RhPtPd4 (C2/m, monoclinic), (001) facet, 4.2-Å-thick slab
functional: HSE06
work function Φ: 5.21 eV

Pd5Ni (P4/mmm, tetragonal), (110) facet, 5.8-Å-thick slab
functional: LDA
work function Φ: 5.31 eV

ZrAuIn (P-62m, hexagonal), (10-10) facet, 18.7-Å-thick slab
functional: BEEF-vdW
work function Φ: 4.13 eV

Ir2Rh (I4/mmm, tetragonal), (101) facet, 10.5-Å-thick slab
functional: PBEsol
work function Φ: 5.13 eV

SrAuP (I-4m2, tetragonal), (100) facet, 4.3-Å-thick slab
functional: r²SCAN
work function Φ: 2.67 eV

V9Cu (Cmmm, orthorhombic), (010) facet, 5.9-Å-thick slab
functional: HSE03
work function Φ: 4.70 eV

HfTi2Si2 (P4/mbm, tetragonal), (100) facet, 10.3-Å-thick slab
functional: r2SCAN+SOC
work function Φ: 3.91 eV

PtCu6 (R-3m, rhombohedral), (10-11) facet, 10.4-Å-thick slab
functional: PBEsol
work function Φ: 4.51 eV

WRu2Ga (P4/mmm, tetragonal), (110) facet, 4.2-Å-thick slab
functional: r2SCAN+SOC
work function Φ: 4.91 eV

Zr2ZnC (Cmcm, orthorhombic), (001) facet, 9.1-Å-thick slab
functional: r²SCAN
work function Φ: 3.84 eV

Rh5Zn (P4/mmm, tetragonal), (101) facet, 13.1-Å-thick slab
functional: EV93
work function Φ: 4.01 eV

Nb8Ge (Fmmm, orthorhombic), (110) facet, 8.3-Å-thick slab
functional: HISS
work function Φ: 3.83 eV

Ca2IrPdZn (Imm2, orthorhombic), (100) facet, 8.3-Å-thick slab
functional: r²SCAN
work function Φ: 3.19 eV

Zr3C2O (C2/m, monoclinic), (010) facet, 4.9-Å-thick slab
functional: r²SCAN
work function Φ: 2.81 eV

AgCu5 (Amm2, orthorhombic), (010) facet, 3.9-Å-thick slab
functional: HISS
work function Φ: 4.33 eV

LaCoPdSb2 (P4/nmm, tetragonal), (110) facet, 9.0-Å-thick slab
functional: SCAN+rVV10
work function Φ: 4.20 eV

Ag2Al (P2_1/m, monoclinic), (010) facet, 7.5-Å-thick slab
functional: r2SCAN+SOC
work function Φ: 4.21 eV

IrRhGe4 (I4_1/amd, tetragonal), (110) facet, 6.2-Å-thick slab
functional: HSE06
work function Φ: 4.59 eV

LuIrSn (P-62m), (10-10) surface, 12.9 Å film
functional: HSE12
work function Φ: 3.87 eV

MnP-type WP (Pnma), (110) surface, 5.6 Å film
functional: HSE06
work function Φ: 4.67 eV

NaLiNb2Se4 (P-3m1, trigonal), (10-10) facet, 9.1-Å-thick slab
functional: r²SCAN
work function Φ: 4.32 eV

heterogenite (HCoO2) (R-3m, rhombohedral), (10-10) facet, 4.9-Å-thick slab
functional: PBEsol
work function Φ: 6.15 eV

AlBiSe, Te substitutional on Bi in a sheet, substitution level 1/12
functional: r²SCAN
work function Φ: 3.52 eV

Sc2ZrO (P6_3/mmc, hexagonal), (10-10) facet, 5.4-Å-thick slab
functional: r²SCAN
work function Φ: 3.18 eV